First-principles data

r²SCAN+U run on triclinic Ca₂CuPo₄O₁₀Cl₂ [P-1] finished: field gradient Vzz (Ca) = 2.71 ×10²¹ V/m², field gradient's asymmetry (Ca) = 0.72, quadrupole coupling size (Ca) = 2.67 MHz, highest NQR line (Ca) = 0.541 MHz, field gradient Vzz (Cu) = -11.6 ×10²¹ V/m², field gradient's asymmetry (Cu) = 0.12
r²SCAN+rVV10 run on trigonal TlZnRuCl₆ [P312] finished: field gradient Vzz (Tl) = -7.87 ×10²¹ V/m², field gradient's asymmetry (Tl) = 0.11, field gradient Vzz (Zn) = 1.05 ×10²¹ V/m², field gradient's asymmetry (Zn) = 0.08, quadrupole coupling size (Zn) = 3.09 MHz, highest NQR line (Zn) = 0.925 MHz
r²SCAN+rVV10 run on tetragonal CaBi₃O₄Br₃ [I4mm] finished: field gradient Vzz (Ca) = 1.37 ×10²¹ V/m², field gradient's asymmetry (Ca) = 0.00, quadrupole coupling size (Ca) = 1.35 MHz, highest NQR line (Ca) = 0.289 MHz
r2SCAN run on rhombohedral ZrTiNi₂ [R-3m] finished: field gradient Vzz (Zr) = -9.51 ×10²¹ V/m², field gradient's asymmetry (Zr) = 0.00, quadrupole coupling size (Zr) = 40.5 MHz, highest NQR line (Zr) = 12.1 MHz, field gradient Vzz (Ti) = 7.85 ×10²¹ V/m², field gradient's asymmetry (Ti) = 0.00
r²SCAN+rVV10 run on monoclinic Y₃Ag₄AlS₈ [C2/m] finished: field gradient Vzz (Al) = 4.40 ×10²¹ V/m², field gradient's asymmetry (Al) = 0.08, quadrupole coupling size (Al) = 15.6 MHz, highest NQR line (Al) = 4.68 MHz
r2SCAN run on hexagonal ZrTiAs₂ [P-6m2] finished: field gradient Vzz (Zr) = -2.78 ×10²¹ V/m², field gradient's asymmetry (Zr) = 0.00, quadrupole coupling size (Zr) = 11.8 MHz, highest NQR line (Zr) = 3.55 MHz, field gradient Vzz (Ti) = -2.01 ×10²¹ V/m², field gradient's asymmetry (Ti) = 0.00
r2SCAN run on tetragonal SrLa₂MgRh [P4/mmm] finished: field gradient Vzz (Sr) = -1.13 ×10²¹ V/m², field gradient's asymmetry (Sr) = 0.00, quadrupole coupling size (Sr) = 8.31 MHz, highest NQR line (Sr) = 1.38 MHz, field gradient Vzz (La) = -5.59 ×10²¹ V/m², field gradient's asymmetry (La) = 0.53
r²SCAN+rVV10 run on monoclinic BaCmCl₅ [C2/c] finished: field gradient Vzz (Ba) = 4.46 ×10²¹ V/m², field gradient's asymmetry (Ba) = 0.26, quadrupole coupling size (Ba) = 25.4 MHz, highest NQR line (Ba) = 12.9 MHz
r2SCAN run on orthorhombic ZrPdZn₂ [Pmmn] finished: field gradient Vzz (Zr) = 4.31 ×10²¹ V/m², field gradient's asymmetry (Zr) = 0.17, quadrupole coupling size (Zr) = 18.4 MHz, highest NQR line (Zr) = 5.47 MHz, field gradient Vzz (Pd) = -4.72 ×10²¹ V/m², field gradient's asymmetry (Pd) = 0.68
r2SCAN run on TiNiIrGa [I-4m2] finished: field gradient Vzz (Ti) = -0.97 ×10²¹ V/m², field gradient's asymmetry (Ti) = 0.00, quadrupole coupling size (Ti) = 5.82 MHz, highest NQR line (Ti) = 1.25 MHz, field gradient Vzz (Ni) = -4.57 ×10²¹ V/m², field gradient's asymmetry (Ni) = 0.00
r2SCAN run on tetragonal Sc₅Mg₂Rh₂Cu [P4/mbm] finished: field gradient Vzz (Cu) = -0.44 ×10²¹ V/m², field gradient's asymmetry (Cu) = 0.00, quadrupole coupling size (Cu) = 2.34 MHz, highest NQR line (Cu) = 1.17 MHz
r2SCAN run on hexagonal Ca₂Au₆Zn₉ [P6/mmm] finished: field gradient Vzz (Ca) = 3.63 ×10²¹ V/m², field gradient's asymmetry (Ca) = 0.00, quadrupole coupling size (Ca) = 3.58 MHz, highest NQR line (Ca) = 0.767 MHz
r²SCAN+rVV10 run on tetragonal Ra₂ThS₆ [P4₂/nmc] finished: field gradient Vzz (Ra) = 13.2 ×10²¹ V/m², field gradient's asymmetry (Ra) = 0.60, field gradient Vzz (Th) = 4.94 ×10²¹ V/m², field gradient's asymmetry (Th) = 0.00, quadrupole coupling size (Th) = 371 MHz, highest NQR line (Th) = 111 MHz
r2SCAN run on monoclinic Ca₂LaRhO₆ [P2₁/c] finished: field gradient Vzz (Ca) = -3.30 ×10²¹ V/m², field gradient's asymmetry (Ca) = 0.84, quadrupole coupling size (Ca) = 3.26 MHz, highest NQR line (Ca) = 0.646 MHz, field gradient Vzz (La) = -14.9 ×10²¹ V/m², field gradient's asymmetry (La) = 0.59
r2SCAN run on triclinic BaBeP₂O₇ [P-1] finished: field gradient Vzz (Ba) = -7.59 ×10²¹ V/m², field gradient's asymmetry (Ba) = 0.56, quadrupole coupling size (Ba) = 43.3 MHz, highest NQR line (Ba) = 22.8 MHz, field gradient Vzz (Be) = -0.147 ×10²¹ V/m², field gradient's asymmetry (Be) = 0.97
r²SCAN+U run on tetragonal SrEuVO₂Br₂ [I4mm] finished: field gradient Vzz (O) = 1.59 ×10²¹ V/m², field gradient's asymmetry (O) = 0.42, quadrupole coupling size (O) = 0.982 MHz, highest NQR line (O) = 0.285 MHz
r2SCAN run on tetragonal CaNi₄Si₄ [I4/m] finished: field gradient Vzz (Ca) = 3.54 ×10²¹ V/m², field gradient's asymmetry (Ca) = 0.00, quadrupole coupling size (Ca) = 3.49 MHz, highest NQR line (Ca) = 0.748 MHz, field gradient Vzz (Ni) = 1.32 ×10²¹ V/m², field gradient's asymmetry (Ni) = 0.56
r2SCAN run on monoclinic Sr₂CaGe₂N₂ [P2₁/m] finished: field gradient Vzz (Ca) = -3.53 ×10²¹ V/m², field gradient's asymmetry (Ca) = 0.93, quadrupole coupling size (Ca) = 3.48 MHz, highest NQR line (Ca) = 0.677 MHz
r2SCAN run on cubic Ni₆Cu₂N [Fm-3m] finished: field gradient Vzz (Ni) = 5.72 ×10²¹ V/m², field gradient's asymmetry (Ni) = 0.00, quadrupole coupling size (Ni) = 22.4 MHz, highest NQR line (Ni) = 11.2 MHz, field gradient Vzz (Cu) = 0.00 ×10²¹ V/m², field gradient Vzz (N) = 0.00 ×10²¹ V/m²
r2SCAN run on rhombohedral Li₈IrO₆ [R-3] finished: field gradient Vzz (O) = 8.90 ×10²¹ V/m², field gradient's asymmetry (O) = 0.27, quadrupole coupling size (O) = 5.51 MHz, highest NQR line (O) = 1.63 MHz
r2SCAN run on rhombohedral Pd₂AgGe₄ [R-3m] finished: field gradient Vzz (Pd) = -0.34 ×10²¹ V/m², field gradient's asymmetry (Pd) = 0.00, quadrupole coupling size (Pd) = 5.36 MHz, highest NQR line (Pd) = 1.61 MHz, field gradient Vzz (Ag) = -8.36 ×10²¹ V/m², field gradient's asymmetry (Ag) = 0.00
r²SCAN+U run on tetragonal MgGaCrO₄ [P4₁22] finished: field gradient Vzz (Mg) = -0.198 ×10²¹ V/m², field gradient's asymmetry (Mg) = 0.77, quadrupole coupling size (Mg) = 0.954 MHz, highest NQR line (Mg) = 0.262 MHz, field gradient Vzz (Ga) = -2.20 ×10²¹ V/m², field gradient's asymmetry (Ga) = 0.86
r²SCAN+rVV10 run on rhombohedral Ba₈Rh₃Pt [R-3m] finished: field gradient Vzz (Rh) = -3.16 ×10²¹ V/m², field gradient's asymmetry (Rh) = 0.04
r2SCAN run on tetragonal Au₃GeSb₂ [I4/mmm] finished: field gradient Vzz (Ge) = 1.72 ×10²¹ V/m², field gradient's asymmetry (Ge) = 0.05, quadrupole coupling size (Ge) = 8.13 MHz, highest NQR line (Ge) = 1.36 MHz, field gradient Vzz (Sb) = -5.86 ×10²¹ V/m², field gradient's asymmetry (Sb) = 0.03